{"compound": "triclinic ZnPS3", "space_group": "P-1", "system": "ultrathin sheet, 1L nanosheet", "method": "r2SCAN+D3(BJ)", "electron affinity [eV]": 3.21}
{"compound": "monoclinic K2YSbSe4", "space_group": "P2/m", "system": "I_Se center (next to 1 Sb and 2 Y), site fraction 1/16", "method": "PBEsol", "remark": "doubtful", "substitutional energy [eV]": 0.83}
{"compound": "tetragonal Ti-Ag-Al compound Ti4AgAl5", "space_group": "P4/mmm", "system": "(110) surface, 8.0 Å slab", "method": "HSE06", "work function φ [eV]": 4.22}
{"compound": "tetragonal Hf-V-Ga compound HfV2Ga4", "space_group": "I4/mmm", "system": "(101) surface, 4.0 Å slab", "method": "PET-OMAD-S (machine-learned potential)", "surface energy per unit area [J m-2]": 1.49}
{"compound": "cubic barium magnesium platinum oxide Ba2MgPtO6", "space_group": "Fm-3m", "system": "Zn_Mg center, site fraction 1/4", "method": "r2SCAN+SOC", "substitutional energy [eV]": 3.07}
{"compound": "orthorhombic barium copper gold arsenide Ba4Cu3AuAs4", "space_group": "Imm2", "method": "MACE-MPA-0 (machine-learned potential)", "Voigt–Reuss–Hill shear modulus [GPa]": 32.02, "Young's modulus (Voigt–Reuss–Hill average) [GPa]": 78.71, "highest Γ-point phonon frequency of the simulation cell [1/cm]": 171.2, "ΔE_mix vs. P63/mmc BaCuAs and P63/mmc BaAuAs [meV per atom]": 4.411, "Hill-averaged Poisson ratio": 0.229, "polycrystalline longitudinal elastic wave velocity v_l [km s⁻¹]": 3.744}
{"compound": "hexagonal Nb-Co compound NbCo", "space_group": "P63/mmc", "system": "Vac_Nb⁰ center (16-fold site), Nb-rich limit, 36-atom supercell", "method": "MS1", "remark": "doubtful: it includes the strain energy of another functional's geometry", "E_f [eV]": 2.89}
{"compound": "rhombohedral potassium scandium chloride K3ScCl6", "space_group": "R-3", "system": "Vac_Cl⁰ center, supercell size: 30 atoms", "method": "DD-RSH-CAM", "calculated maximum bandgap in the neighbourhood of the Fermi energy [eV]": 5.156, "calculated energy of the lowest unoccupied state relative to the highest occupied state [eV]": 1.291, "total magnetic moment per cell [μ_B]": 1, "maximum local spin moment [μ_B]": 0.716}
{"compound": "tetragonal Ti2GeO6", "space_group": "P42/mnm", "system": "(001) surface, 13.2 Å slab", "method": "HSE06", "avg. NN distance r_NN [angstrom]": 1.868, "film thickness t from the outermost nuclear positions [angstrom]": 11.68, "shortest interatomic distance d_min [angstrom]": 1.804}
{"compound": "tetragonal V-W-Cr compound V4W3Cr", "space_group": "P4/mmm", "system": "(110) surface, 10.7 Å slab", "method": "PBEsol", "mean density of states in a window of roughly ±0.2 eV centred on E_F [states/eV per atom]": 0.920}
{"compound": "SrRh2As2", "space_group": "I4/mmm", "system": "(100) surface, 4.0 Å film", "method": "r2SCAN", "mean density of states in a window of roughly ±0.2 eV centred on E_F [states/eV per atom]": 1.015}
{"compound": "cubic La-Y-Cu compound LaYCu2", "space_group": "Fm-3m", "method": "r2SCAN", "length of lattice vector a [angstrom]": 7.122, "theoretical density [g/cm3]": 6.525, "avg. NN distance r_NN [angstrom]": 3.084, "shortest interatomic distance d_min [angstrom]": 3.084}
{"compound": "tetragonal tantalum silicide Ta3Si2", "space_group": "P4/mbm", "system": "H_i⁰ center, supercell size: 30 atoms", "method": "HSE06", "mean density of states in a window of roughly ±0.4 eV centred on E_F [states/eV per atom]": 0.412}
{"compound": "trigonal MnSbTe", "space_group": "P3m1", "method": "rev-vdW-DF2+SOC", "mean density of states in a window of roughly ±0.2 eV centred on E_F [states/eV per atom]": 0.521, "maximum local spin moment [μ_B]": 2.979, "magnitude of the largest atomic orbital magnetic moment [μ_B]": 0.068}
{"compound": "trigonal cesium strontium manganese bromide Cs2SrMnBr6", "space_group": "P-3m1", "system": "Br_i⁰ center, supercell size: 30 atoms", "method": "r2SCAN", "total magnetic moment per cell [μ_B]": 14, "maximum local spin moment [μ_B]": 4.560}
{"compound": "orthorhombic W-Au-Zn compound WAu5Zn2", "space_group": "Fmmm", "method": "r2SCAN", "mean density of states in a window of roughly ±0.4 eV centred on E_F [states/eV per atom]": 0.419}